Within r²SCAN, the N-terminated diamond(110)–PtSn₂ interface is found to have an interface energy of 6.37 J/m².